{"formula": "chalcopyrite copper gallium sulfide", "xc": "AM05", "lattice parameter a [Å]": 5.292, "cell length c [Å]": 10.504, "experiment": "a = 5.36, c = 10.49 Å (chalcopyrite, 298 K)"}